Ru2IrO6 in P-3m1, -0.8% biaxial strain in the (0001) plane by DFT-PBEsol → volume per atom 9 A^3/atom
Co<sub>4</sub>Ti<sub>5</sub>W in P4/mmm, pressure: 10 GPa by EAM (force field) → volume per atom 14 A^3/atom
Au<sub>5</sub>Pt in P-62m by DFT (r2SCAN) → volume per atom 17 A^3/atom
MgV2O5 in Cmcm, -1.2% uniaxial strain along [001] by PET-OMat-S (machine-learned potential) → volume per atom 13 A^3/atom